Q: What does RPBE//rev-vdW-DF2 give for CCCCC* → CCCC* + C* on Al-terminated γ-TiAl(110) (remark: not checked against measurements)?
A: The energy of reaction with all species adsorbed separately is 0.53 eV.

Q: What does r²SCAN on HSE06 geometries give for a hafnium–oxygen divacancy in polar orthorhombic HfO2 (space group Pca2_1) (charge -1, spin 1/2, on the O site with 3 Hf at a mean 2.10 Å, about C1 symmetry, nucleus: Hf with 8 O at 2.05 to 2.71 Å, 2.71 Å from the atom with the most spin) (remark: this charge is never the stable one; the electron may be partly the host's own)?
A: The Voronoi spin population of the atom is -0.007 electrons.

Task: estimate the optB88-vdW//r²SCAN+rVV10 result for the reaction O-H* + Ru(chd)(CO)3 → O-Ru(CO)3(chd·H)* (Ru(chd)(CO)3 = tricarbonyl(1,3-cyclohexadiene)ruthenium) at a full inhibitor layer of bis(dimethylamino)dimethylsilane (bound by SiMe2(NMe2)2 + H* → SiC4H12N* + C2H7N; 2.1 per nm²) on amorphous SiO2 with 4.1×10¹⁴ OH/cm² (1.45 nm² supercell) (remark: not checked against measurements; from a constrained structure, not a true saddle; one patch of a glass that a learned potential made; the slab has a lower form).
Answer: transition-state energy referenced to the reactants at infinite separation 3.55 eV, activation energy Ea referenced to the adsorbed state 4.54 eV and ΔETS, inhibited minus uninhibited surface, each at its best site 3.89 eV

Task: estimate the r²SCAN ΔSCF on HSE06 geometries result for a Zr atom (bonded to 7 O at 2.00 to 2.33 Å; 3.0 Å from the defect's centre; 1.1 Å into the orthorhombic Hf0.5Zr0.5O2 from the interface) at interstitial H (charge +1; 1.4 Å into the amorphous SiO2 from the interface) in a stack of o-Hf0.5Zr0.5O2(100) on a-SiO2 (remark: atoms' shifts narrowly missed their lab check; one small model of the interface; the alloy is an ordered stand-in).
Answer: core-level Zr 3d binding-energy shift (relative to the mean line inside the orthorhombic Hf0.5Zr0.5O2 without the defect) 0.59 eV

Task: estimate the rev-vdW-DF2//r²SCAN+rVV10 result for H2O adsorbed on a full inhibitor layer of butylphosphonic acid (bound by BuPO3H2 + OH* → PC4H10O3* + H2O; 3.4 per nm²) on amorphous TiO2 with 4.1 OH per nm² (1.46 nm² cell) (remark: r2SCAN+rVV10 missed its lab check on layers' densities and losses; one patch of a glass that a learned potential made).
Answer: adsorption energy of the intact molecule, negative when bound -0.64 eV

Task: estimate the r2SCAN result for the hcp-Ru(0001)/B1-TaN(001)/hcp-Ru(0001) trilayer with a spacer 4 atomic planes thick (stack listed bottom to top, 15:10:15 surface unit cells, maximum strain 1.8%, twist between close-packed rows of successive crystals 4° then 4°) (remark: an idealized interface).
Answer: Bader charge transfer per unit area, bottom Ru (positive when this Ru donates electrons) -3.8 e/nm², TaN net Bader charge per unit interface area 7.6 e/nm² and net sheet charge density of the upper Ru (Bader partitioning) -3.8 e/nm²

Task: estimate the r2SCAN result for nitrogen at the oxygen position in rock salt MgO (remark: the spin is unsure).
Answer: local magnetic moment on the N atom in charge state 0, within its PAW sphere 0.51 μB

Q: What does harmonic transition-state theory on rev-vdW-DF2 give for hydrogenation of the surface acac ligand to Hacac* by CH3CH2OH*, leaving CH3CH2O*, on Co(0001) (Hacac: acetylacetone (enol), acac: acetylacetonate) (remark: this method missed its lab check on barriers)?
A: The base-10 logarithm of the per-site forward rate constant in s⁻¹ at 200 °C and unit coverages is 11.3, the base-10 logarithm of the per-site forward rate constant in s⁻¹ at 300 °C and unit coverages is 11.4, the base-10 logarithm of the per-site forward rate constant in s⁻¹ at 400 °C and unit coverages is 11.5 and the log₁₀(k_−1/s⁻¹), reverse step, per site with θ = 1 for each reacting adsorbate, T = 300 °C is 10.7.